With r2SCAN, we obtain for a neutral Si monovacancy (V$_{\mathrm{Si}}$) (site 4 of 4) in RuCo$_7$Si$_8$ in R3, rhombohedral (32-atom supercell) a largest displacement magnitude among host-lattice atoms of 0.103 Å. With HSE06, we obtain for the (100) surface of BaPtGe3 in I4mm (6.8 Å film) a work function Φ of 3.68 eV.